Calculated properties

Q: What does r2SCAN+rVV10 give for the reaction [C5H7O2]* + Hf(MeCp)2Me(OMe) → Me* + [C5H7O2]Hf(MeCp)2(OMe)* (Hf(MeCp)2Me(OMe) = methoxo(methyl)bis(methylcyclopentadienyl)hafnium) at a full inhibitor layer of acetylacetone (enol) (bound by Hacac → C5H7O2* + ½ H2; 2.7 per nm²) on clean W(110) (1.48 nm² of surface per supercell) (remark: an unconfirmed saddle)?
A: The q_B(reacting W, TS) from Bader charge analysis is 0.30 e, the q_B(reacting O, TS) from Bader charge analysis is -1.24 e, the q_B(reacting Hf, TS) from Bader charge analysis is 2.30 e and the q_B(reacting C, TS) from Bader charge analysis is -0.47 e.